Calculated properties

When triclinic TlIn3H4S4 [P1] is calculated with LDA (remark: doubtful: it includes the strain energy of another functional's geometry), the energy of mixing from InHS and TlHS in the P-1 structure is -3.704 meV/atom.